DFT results

transition-state theory on rev-vdW-DF2//r²SCAN+rVV10 (no better than guessing on published processes) predicts that the initial uptake of MoO2Cl2 with no inhibitor on pristine Mo(110) compared to a-InGaZnO₄ with a surface OH density of 6.9 per nm² (at 10 Pa precursor) (remark: this method missed its lab check on sticking probabilities; first steps on ideal surfaces, not a film's selectivity; one patch of a glass that a learned potential made; the limits are for a further step that takes 1 s or no time; the slab has a lower form; this approach missed its lab check on selectivity; uptake on InGaZnO4 may be too high; uptake on Mo(110) may be too high) has a lower limit of log10 of the uptake rate on Mo(110) over that on InGaZnO4 (400 °C) of 0.0, a lower limit of log10 of the uptake rate on Mo(110) over that on InGaZnO4 (550 °C) of 0.0, a upper limit of log10 of the uptake rate on Mo(110) over that on InGaZnO4 (400 °C) of 3.5 and a upper limit of log10 of the uptake rate on Mo(110) over that on InGaZnO4 (550 °C) of 5.9.